compound & space group & method & remark & total magnetic moment per atom [μB/atom] \\
\hline
TlRbF4 & Pbcm & DFT (r2SCAN) & - & 0.00 \\
LiAg2Mg4In2AlS10 & C2 & DFT (r2SCAN) & - & 0.00 \\
MgGeTe2 & R-3m & r2SCAN+rVV10 & - & 0.00 \\
Nd5NSe4 & P-1 & DFT (r2SCAN) & 4f moments left out & 0.00 \\
In2SiO5 & C2/c & DFT (r2SCAN) & - & 0.00 \\
VCuK2Se4 & Fddd & DFT (r2SCAN) & - & 0.00 \\
Ta2CN & P63/mmc & DFT (r2SCAN) & - & 0.00 \\
LaWB4 & P2/m & r2SCAN+rVV10 & - & 0.00 \\
TiVW2C4 & R-3m & DFT (r2SCAN) & - & 0.00 \\
InBN2 & I-42d & DFT (r2SCAN) & - & 0.00 \\
LiKO & P4/nmm & hybrid DFT (HSE06) & - & 0.00 \\
TiHf2Sr8Ge5O24 & I41/amd & DFT (r2SCAN) & - & 0.00 \\